Calculated properties

ordered Ba$_{0.5}$Sr$_{0.25}$Ca$_{0.25}$ (space group P4mm) / OFR2 / average volume per atom 54 A^3/atom
TiW (space group P4/nmm) / PET-OMAD-S (machine-learned potential) / average volume per atom 16 A^3/atom
Na$_{4}$AuHCl$_{2}$ (space group P2/m) / PBEsol+D3 / average volume per atom 21 A^3/atom
ordered Mg$_{0.4}$Zn$_{0.6}$S$_{0.6}$Te$_{0.4}$ (space group R3m) / PBEsol / average volume per atom 24 A^3/atom